{"formula": "CuNi3Al4", "sg": "Cmmm", "xc": "r2SCAN-L", "cell volume per atom [Å³ per atom]": 12.1}